According to LDA, ZrTiPt2Si2 [P-4m2] (-1.5% biaxial strain in the (001) plane) has a computed band gap of 0.9 eV.

According to HSE06, CdAlZn4Ti6 [C2/m, No. 12] (remark: doubtful) has a net magnetic moment of 0.5 μB per atom.